Calculated properties

| formula | symmetry | case | theory | remark | result |
|---|---|---|---|---|---|
| B_Ge at a Ge dangling-bond site backed by three Ge atoms near the Ge(001)/Al2O3 interface | - | 0.5 Å into the Ge from interface 2, the lower (001) face of Ge against Al2O3 | HISS | one site in one model; the same calculation in HSE06 missed its lab check | Fermi energy relative to the Ge VBM at which charge states 0 and -1 are equally stable 0.65 eV |
| adsorbed TaBr5 on Al-terminated Al3Ta(110) carrying 17.9 pre-adsorbed Ta per nm² | - | 1.4 nm² cell | RPBE//rev-vdW-DF2 | the same calculation in rev-vdW-DF2 missed its lab check on clean surfaces; an adsorbed state may be short-lived; it may split as it lands | adsorption energy E_ads (negative = bound) -5.15 eV; change in E_ads with respect to the pristine surface (positive = less strongly bound) -4.22 eV |
| a free-standing (10-10) film of 4 cation layers cut from hexagonal (P-3m1) La2O3 | - | indexed on a 3.9 × 3.9 × 6.1 Å cell, 2×1 cell, with 2 H2O taken up on each face per 48 Å² cell | r2SCAN on r2SCAN+rVV10 geometries | not checked against measurements | energy relative to bulk hexagonal (P-3m1) phase and free H2O at 0 K -11.4 meV per cation |
| HfO2 | Pca21 | Si on Hf's site next to interstitial O, charge -1, spin 1/2, about C1 symmetry, nucleus: Hf with 8 O at 2.08 to 2.36 Å, 2.13 Å from the atom with the most spin | HSE06 | this charge is never the stable one; the electron may be partly the host's own; the isotropic part lacks core polarization | hafnium-177 hyperfine interaction tensor eigenvalue closest to zero -17.8 MHz; intermediate-magnitude principal value of the ¹⁷⁷Hf hyperfine tensor -18.8 MHz; ¹⁷⁷Hf principal hyperfine coupling constant (largest in magnitude) -20.2 MHz |
| Si(111), with one Br on each top Si atom | - | etch step (*Si)3SiBr + NH3(g) → (*Si)3Si(NH2) + HBr(g) (NH3 replacing Br), 1.15 nm² cell | transition-state theory on RPBE//r2SCAN+rVV10 | r2SCAN+rVV10 missed its lab check on barriers | log10(r/s⁻¹) for barrier crossing per vacant site from the gas at 1 Torr and 25 °C -37.1; log10(r/s⁻¹) for barrier crossing per vacant site from the gas at 1 Torr and 250 °C -20.6; log10(r/s⁻¹) for barrier crossing per vacant site from the gas at 1 Torr and 600 °C -11.8 |
| wurtzite ZnO with yttrium substituted on 4.17% of cation sites and a compensating cation-vacancy concentration of 2.08% of cation sites | - | stress-free, one quasi-random Zn45Y2O48 cell | r2SCAN+rVV10 | not checked against measurements | k_t² 9.6 % |
| RhCl(PF3)2 + N2O → RhOCl(PF3)2 + N2 (O transfer, gas phase) | - | - | ωB97X-D3(BJ) | - | first reactant's Hirshfeld charge on rhodium 0.13 e; length of the reacting N–O bond in the second reactant 1.18 Å; N–O Mayer bond order in the second reactant (reacting bond) 1.74; Hirshfeld stockholder charge on the N atom where the second reactant reacts 0.22 e |
| IrCl3 adsorbed on the Ir(111) surface precovered with 7.8 × 10^14 CO/cm² | - | 1.03 nm² cell | rev-vdW-DF2 | this method missed its lab check on clean surfaces; the layer rearranges into a higher form than its reference, and a lower one may exist | adsorption energy E_ads (negative = bound) -3.39 eV |
| aqueous-phase reaction in which HO2⁻ oxidizes the Ge-Ge bond of the germanium model cluster GeH2(GeH3)-GeH3 | - | 1 further explicit water, etchant at 1 mol/L, one-step oxidation | r2SCAN-D4/SMD//B3LYP-D4 | this method missed its lab check; the change with temperature is unreliable; with so few waters the barrier may be far off; ωB97M-V's barriers for Ge and SiGe are far above those from measured etch rates | decadic logarithm of the Eyring–Polanyi rate per bond in s⁻¹ at 80 °C with etchant at 1 mol dm⁻³ 1.1 |
| amorphous In-Zn mixed oxide with a molar In-to-Zn ratio of 1:2 | - | Zn atom (neighbours O at 1.95, 1.95 and 2.01 Å; H at 1.60 Å; nearest metal Zn at 2.67 Å; 1.6 Å from the defect) at an O vacancy holding one H (charge -1; as H on metal; the missing O was bonded to 4 Zn; nearest metals Zn at 1.7 Å, Zn at 1.7 Å, Zn at 1.9 Å, Zn at 2.3 Å and Zn at 3.2 Å) | HSE06 on r2SCAN geometries | such values missed their lab check; a learned potential made the glass; it may ionize in a larger cell; metals trap two of the electrons, and in HSE06 such forms are almost never as stable as charge +1; the sign means little, as η is near 1 | ⁶⁷Zn C_Q 18.7 MHz; EFG asymmetry parameter η 0.94 |
| one Se atom on free-standing monolayer h-BN with a four-atom hole (one N and its three neighbours) | - | - | r2SCAN+rVV10 | not checked against measurements; roughly relaxed, and needn't be a minimum or a saddle | energy at the narrowest point of the widest pore, relative to the free atom -3.24 eV |
| interstitial H in a non-crystalline In-Si-Zn mixed oxide (In:Si:Zn = 3:1:2 by moles of metal) | - | 145-atom sample no. 2 | r2SCAN | a learned potential made the glass; not checked against measurements | mean energy over all O sites relative to the most stable form found, charge +1 0.93 eV; standard deviation of the O-site energies, all sites, +1 charge state 0.45 eV |
| wurtzite gallium(III) nitride | - | Li_Ga-Sc_Ga complex, charge -1, spin 1/2, about C1 symmetry, nucleus: N with 4 Ga at 1.95 to 1.96 Å, 2.99 Å from the atom with the most spin | HSE06 | - | p-orbital spin population in the atom's PAW sphere 0.033 electrons |
| β-silicon nitride | No. 176 | B_Si-Ge_Si complex, charge 0, spin 1/2, about Cs symmetry, nucleus: Si with 4 N at 1.70 to 1.81 Å, 1.81 Å from the atom with the most spin | HSE06 | the isotropic part lacks core polarization | weakest principal silicon-29 hyperfine coupling 25.1 MHz; intermediate-magnitude principal value of the ²⁹Si hyperfine tensor 25.4 MHz; largest-magnitude principal value of the ²⁹Si hyperfine tensor 26.2 MHz |
| wurtzite-type Al0.86B0.14N(0001) capacitor with N-terminated TiN(111) electrodes at zero bias | - | 8 cation planes thick, ordered alloy with zigzag chains of the rarer cation, rock-salt TiN strained to fit the film, single domain, at the interface that the polarization points away from | r2SCAN+rVV10 | not checked against measurements; an electrode reconstructed; an interface reacted | distance between the film's outermost cation plane and the first electrode plane 3.21 Å; interface-plane rumpling on the electrode side 0.45 Å; areal charge density σ of the nearer electrode half from Bader analysis 4.46 e/nm²; mean N Bader charge (outermost N sites of the film) -2.18 e; greatest out-of-plane protrusion of the film's N atoms past its interfacial cation layer 1.27 Å |
| MoP | P-6m2 | B trapped at a vacancy of Mo, B next to 3 P and 3 Mo | r2SCAN | - | ħω_min of the three B normal modes (frozen host) 39 meV; energy quantum of the second-highest of the three localised boron vibrations with the host held fixed 70 meV; highest vibrational mode energy ħω of B (host atoms fixed) 82 meV |
| hydroxylated anatase TiO2(001), with 4.7 terminal OH per nm² | - | C atom (in C6H15O3Ti; bonded to 3 H and C; one of 3 alike) of the adsorbed product of the step O-H* + Ti(OEt)4 → O-Ti(OEt)3* + EtOH, coverage 0.78 per nm² | PBEsol ΔSCF on r2SCAN+rVV10 geometries | not checked against measurements; the real surface's full reconstruction is left out; the product may have lower forms | core-level C 1s binding-energy shift (relative to C bonded to 3 H and C in gaseous Ti(OEt)4) -0.18 eV |
| zinc-blende GaAs | F-43m | Cr on Ga's site, charge -1, spin 2, about Cs symmetry, nucleus: Ga with 4 As at 2.44 to 2.47 Å, 3.99 Å from the atom with the most spin, mean of 4 alike | HSE06 | the isotropic part lacks core polarization | gallium-69 hyperfine parameter along the principal axis of weakest coupling 20.0 MHz; intermediate-magnitude principal value of the ⁶⁹Ga hyperfine tensor 20.3 MHz; largest-magnitude principal value of the ⁶⁹Ga hyperfine tensor 21.7 MHz |
| α-cristobalite SiO2(101) terminated by 4.9 non-geminal single silanol groups per nm² | - | reaction O-VO(OiPr)2* + H → O-VO(OiPr)(OCMe2)* + H2 (hydrogen abstraction by a radical; following O-H* + VO(OiPr)3 → O-VO(OiPr)2* + iPrOH; the grafted V is bonded to one O of the surface), 1.63 nm² cell | r2SCAN+rVV10 | not checked against measurements | pre-reaction adsorption energy, negative when bound -0.05 eV; reaction energy from separated reactants to separated products -1.19 eV; energy change from the separated reactants to the separated products, at the energetically preferred site found -1.29 eV; E(adsorbed products) − E(separated reactants), before desorption -1.25 eV; energy of desorption of the gaseous product 0.06 eV |
| amorphous In-Ga mixed oxide with a molar In-to-Ga ratio of 3:1 | - | O atom (neighbours Ga at 1.90 Å (which has 6 O), In at 2.15 Å (5 O), In at 2.29 Å (6 O)), defect-free, quenched sample 6, 1 eV broadening, energy scale calibrated to ZnO's measured peak | r2SCAN with a full core hole | not checked against measurements; a learned potential made the glass | absolute height of the 1st of 4 peaks in the oxygen K-edge absorption spectrum 0.73 Mb; absolute height of the 2nd of 4 peaks in the oxygen K-edge absorption spectrum 0.76 Mb; σ_peak (O K-edge XAS, peak 3 of 4) 0.85 Mb; photoabsorption cross-section σ at O K-edge peak 4 of 4 0.47 Mb |
| interstitial O near the a-HfO2/a-In2O3 interface | - | 2.4 Å into the amorphous HfO2 from interface 1, bonded to 1 Hf + 2 O at charge +2, bonded to 2 Hf + 2 In at charge -2 | HSE06 | one site in one model; one charge is only metastable; the defect moves or rebonds away from this site; this method missed its lab check; includes rebonding | energy of the vertical -1 → 0 charge transition level measured from the valence band edge of amorphous In2O3 -0.01 eV; structural relaxation energy after vertical charging, q = -1 to q = 0 2.06 eV; ΔQ (0/-1) 15.6 amu^½ Å |
| gaseous TeMe(OSiMe3) | - | name: methyl(trimethylsiloxo)tellurium | CCSD(T)//ωB97X-D3(BJ) | not checked against measurements | ionization energy without geometry relaxation 7.87 eV; adiabatic ionisation potential (AIP) 7.55 eV; electron affinity E(optimized neutral) − E(optimized anion) 0.85 eV; vertical detachment energy (VDE) of the anion 2.08 eV |
| amorphous Ga-Zn oxide (Ga:Zn = 1:2) | - | Ga atom (neighbours O at 1.83, 1.85, 1.86 and 2.01 Å; nearest metal Zn at 3.15 Å; 3.86 Å from the defect) at an O vacancy (charge +2; the missing O was bonded to 1 Ga and 2 Zn; nearest metals Ga at 1.9 Å, Zn at 2.6 Å, Zn at 3.0 Å, Ga at 3.0 Å and Zn at 3.6 Å) | LAK ΔSCF on r2SCAN geometries | not checked against measurements; a learned potential made the glass; without the cell's charged background, about 0.2 eV higher per unit of positive charge | ΔE_B(Ga 2p) with respect to the pristine-film Ga average -0.33 eV |
| a bilayer of SnSSe (Se-Sn-S from the bottom) on SnSe2 in AbC AbC stacking | - | sites lettered from the bottom, anions in capitals, strained to a common lattice | HSE06 on r2SCAN+rVV10 geometries | not checked against measurements | theoretical bandgap 1.39 eV |